{"formula": "Cs2RbI3(1 1 0) slab", "sg": "I4/mmm", "case": "15.1 Å thick", "xc": "PET-MAD-S 1.6 (machine-learned potential)", "surface energy [J/m²]": 0.10}
{"formula": "Li4ClF3", "sg": "Pm-3m", "xc": "r2SCAN meta-GGA", "density [g/cm³]": 2.364, "mean distance to the nearest neighbour [Å]": 2.193, "lattice constant a [Å]": 4.387, "mean distance from F to its 6 nearest neighbours [Å]": 2.193, "mean distance from Cl to its 6 nearest neighbours [Å]": 2.193}
{"formula": "2H β-gallium monoselenide", "xc": "DFT-LDA", "mean electron mass [electron masses]": 0.09, "experiment": "electron mass = 1.6 m_e (hexagonal, along c)"}
{"formula": "In2AlN3", "sg": "P3m1", "case": "neutral missing N atom (next to 3 Al and 1 In), supercell size: 24 atoms, reference: pure elements", "xc": "PET-OMat-S (machine-learned potential)", "defect formation energy [eV]": 2.81}
{"formula": "CdHg4Se4Te", "sg": "Imm2", "case": "Tl replacing Hg (site 4 of 4), 1 of 12 replaced", "xc": "PET-OMat-S (machine-learned potential)", "substitution energy [eV]": 0.03}
{"formula": "CdZnSSe", "sg": "R3m", "case": "Ag replacing Zn, 1 of 7 replaced", "xc": "PBE+D3", "remark": "doubtful: it includes the strain energy of another functional's geometry", "substitution energy [eV]": 1.54}
{"formula": "GaNb4Se8", "sg": "F-43m", "case": "neutral Ga interstitial, 26-atom cell", "xc": "DFT-LDA", "density of states within about 0.4 eV of the Fermi level [states/eV per atom]": 0.417}
{"formula": "WAu7", "sg": "Im-3m", "xc": "EAM (force field)", "remark": "doubtful: the cell and its end members may not have kept one structure", "energy of mixing from W and Au in the Im-3m structure [meV/atom]": 176.3}
{"formula": "Sn3MgO4", "sg": "Amm2", "xc": "PET-OMat-S+D3(BJ) (machine-learned potential)", "volume [Å³ per atom]": 17.1}
{"formula": "GaAlO3(0001) slab", "sg": "R-3", "case": "17.7 Å thick", "xc": "DFT (PBE)", "remark": "doubtful: it includes the strain energy of another functional's geometry", "surface energy [J/m²]": 1.29}
{"formula": "Ta2Nb2SeS3Te4", "case": "2D slab", "xc": "DFT (PBE)", "mean distance to the nearest neighbour [Å]": 2.580, "height between the outermost atoms [Å]": 4.025, "lattice constant a [Å]": 6.961, "lattice constant b [Å]": 12.16, "mean distance from Se to its 3 nearest neighbours [Å]": 2.616, "mean distance from S to its 3 nearest neighbours [Å]": 2.450}
{"formula": "B1 yttrium(III) nitride(0 0 1) slab", "case": "9.7 Å thick", "xc": "DFT-LDA", "remark": "doubtful: it includes the strain energy of another functional's geometry", "surface energy [J/m²]": 1.26}
{"formula": "Ti6InAlC2", "sg": "P4/mmm", "case": "neutral missing Ti atom (site 2 of 3), supercell size: 30 atoms", "xc": "DFT (PBEsol)", "mean outward shift of the defect site's first shell of neighbours [Å]": -0.034, "largest shift of a host atom [Å]": 0.089}
{"formula": "GeTiO3", "sg": "R-3", "case": "sheet, 1 layer", "xc": "DFT-LDA", "cleavage energy [J/m²]": 0.21}
{"formula": "Mg5Al3", "sg": "Amm2", "xc": "DFT (PBE)", "density of states within about 0.4 eV of the Fermi level [states/eV per atom]": 0.416, "highest zone-centre vibration of the computed cell [cm⁻¹]": 289.7, "energy of mixing from Mg and Al in the P63/mmc structure [meV/atom]": 4.342}
{"formula": "NaY2CuS4", "sg": "Cmcm", "xc": "DFT (PBEsol)", "bulk modulus [GPa]": 57}
{"formula": "A15 triniobium germanide", "case": "neutral missing Ge atom, supercell size: 32 atoms", "xc": "r2SCAN meta-GGA", "remark": "doubtful: the average over energy may be far from the value at the Fermi level itself, and can even change the other way", "density of states within about 0.4 eV of the Fermi level [states/eV per atom]": 1.038}
{"formula": "Pt4Se5Te3", "sg": "P3m1", "case": "neutral Pt-on-Te antisite (site 2 of 3), supercell size: 36 atoms, reference: pure elements", "xc": "PBE+D3(BJ)", "defect formation energy [eV]": 1.19}
{"formula": "RuB2-type osmium diboride", "case": "neutral missing Os atom, supercell size: 24 atoms", "xc": "rSCAN", "density of states within about 0.4 eV of the Fermi level [states/eV per atom]": 0.220}
{"formula": "bcc elemental chromium(1 1 1) slab", "case": "4.9 Å thick", "xc": "r2SCAN meta-GGA", "surface energy [J/m²]": 3.81, "experiment": "Cr (bcc, Im-3m): mean surface energy = 2.2 J/m²"}
{"formula": "α-MoCl3", "sg": "C2/m", "case": "sheet, 1 layer", "xc": "HSE06@PBE", "net moment [μB per atom]": 0.25}
{"formula": "Mg4CdO5", "sg": "I4/m", "case": "Cu replacing Cd, 1 of 4 replaced", "xc": "DFT (PBE)", "lattice constant a [Å]": 6.906, "lattice constant c [Å]": 4.326, "mean distance from the doped site to its 6 nearest neighbours [Å]": 2.188, "change in volume per atom [%]": -2.013}
{"formula": "Hf2Ta3C5", "sg": "Immm", "case": "neutral missing Ta atom (site 2 of 2), supercell size: 30 atoms", "xc": "DFT (PBEsol)", "mean outward shift of the defect site's first shell of neighbours [Å]": 0.050, "largest shift of a host atom [Å]": 0.072}
{"formula": "InAl3C3", "sg": "P-6m2", "case": "N replacing C (5-fold site), doped with 4.76% nitrogen", "xc": "optB88-vdW", "density of states within about 0.4 eV of the Fermi level [states/eV per atom]": 0.224}